Computed values

InNbZr2 (P4/mmm), (110) face, 7.5 Å slab; HSE12s+SOC (remark: doubtful: it includes the strain energy of another functional's geometry); surface energy per unit area: 1.79 J/m²